CuCo2Pt6W3 [Cmmm, No. 65] was studied in optB88-vdW (remark: doubtful: it includes the strain energy of another functional's geometry), where its mixing enthalpy with respect to P4/mmm WPt2Cu and P4/mmm WPt2Co equals 13.04 meV per atom.